tungsten mononitride (101̄0) in P6₃mc, 7.5 Å thick / PBE / work function 4.42 eV [experiment: WN (phase not stated): work function = 5 eV (capacitor top electrode material)]
Al₄Se₃S in P3m1, Cd substitutional on Al (CdAl) (site 1 of 4), 1-in-16 replacement / PBE+D3(BJ) / lattice constant a 3.723 Å / lattice constant c 15.86 Å / mean distance from the doped site to its 4 nearest neighbours 2.556 Å / change in volume per atom 0.268 %
BST 50/50 in P4mm, neutral missing Ba atom (VBa), 40-atom supercell, referenced to the pure elements / LDA (remark: doubtful: it includes the strain energy of another functional's geometry) / defect formation energy 9.52 eV
KBiS2 in R-3m, Cl substituting for S, 1 in 14 / HSE06 (remark: doubtful) / net spin moment of the cell 1 μB
Pt₄NaKSe₃S₃ in Cm / PBE / mean distance from K to its 6 nearest neighbours 3.322 Å / mean distance from Na to its 6 nearest neighbours 3.299 Å
magnesium ditantalate in Pmn2₁, P substitutional on O (PO) (site 4 of 4), 1-in-24 replacement / r2SCAN+D3(BJ) / net spin moment of the cell 1 μB / largest spin moment on one atom 0.365 μB
Pt₄Ru in I4/mmm, neutral missing Pt atom (VPt) (next to 8 Pt and 4 Ru), periodic cell with 25 atoms / PBE / density of states within about 0.4 eV of the Fermi level 1.270 states/eV per atom
In₃Sc₅N₈ in Cmm2 / PET-MAD-S 1.6+D3(BJ) (machine-learned potential) / volume 11.7 Å³ per atom